DFT results

Ru at the Σ3 symmetric tilt boundary with (112) boundary plane and [11̄0] tilt axis in fcc Rh, one Rh atom replaced by solute per 0.71 nm² of GB, 3.6 Å from the boundary plane / DFT (r2SCAN) (remark: this method missed its lab check) / segregation energy from a substitutional site in bulk Rh (negative if bound): 0.03 eV